With r2SCAN+rVV10//rev-vdW-DF2, we obtain for CHCHNH adsorbed on Al-terminated Ni2Al3(10-11) (remark: the same calculation in rev-vdW-DF2 missed its lab check) a formation energy (against CH4(g), NH3(g) and H2(g)) of 1.17 eV.